Calculated properties

Ti4CN3 (Pm-3m); GFN1-xTB (tight binding); mean atomic volume: 9 Å³ per atom
InGaNAs (P3m1, no. 156); MACE-MPA-0 (machine-learned potential); Voigt–Reuss–Hill shear modulus: 26.58 GPa; Young's modulus (Voigt–Reuss–Hill average): 71.48 GPa; elastic tensor component C11: 106.4 GPa; elastic tensor component C12: 60.22 GPa; elastic tensor component C13: 55.03 GPa; elastic tensor component C33: 142.0 GPa
Li3SbTe4 (Pm-3m, no. 221); PET-OMat-S (machine-learned potential); mean atomic volume: 27 Å³ per atom
ordered Ga0.8Al0.2P (Cm, no. 8), +1% biaxial strain parallel to (001); HSE06@PBE; calculated smallest direct gap: 2.482 eV
ordered Sn0.25Si0.75C (P3m1, no. 156), +1% biaxial strain parallel to (0001); PBEsol; lattice parameter along the a axis: 3.231 angstrom; c-axis lattice parameter: 10.51 angstrom; theoretical density: 4.388 g/cm3; average nearest-neighbor distance: 1.911 angstrom; distance from tin to the closest atom in its first coordination shell: 2.067 angstrom; longest Sn–neighbour distance in the first coordination sphere: 2.196 angstrom
AuCuSn8 (C222, no. 21), -2% uniaxial strain parallel to [100]; PBEsol; energy relative to the unstrained structure: 1.600 meV per atom; uniaxial normal stress (compression negative): -1.161 GPa
LiRhAl2 (Fm-3m), +2% biaxial strain in the (001) plane, other dimensions held; PBEsol; average nearest-neighbor distance: 2.625 angstrom; distance from rhodium to the closest atom in its first coordination shell: 2.625 angstrom; longest Rh–neighbour distance in the first coordination sphere: 2.625 angstrom
zinc-blende CdTe (F-43m); PBEsol; bulk modulus B: 41 GPa [observed: bulk modulus = 42.9 GPa]